DFT (r2SCAN) gives wittichenite-type Cu3SbS3 a bulk modulus of 46 GPa.
DFT (r2SCAN) predicts that WAl3 in C2/m has a bulk modulus of 156 GPa.
DFT (r2SCAN) predicts that melilite-type Ba2ZnGe2OS6 has a bulk modulus of 46 GPa.
DFT (r2SCAN) predicts that Mn2Pd9Zn in P4/mmm has a bulk modulus of 164 GPa.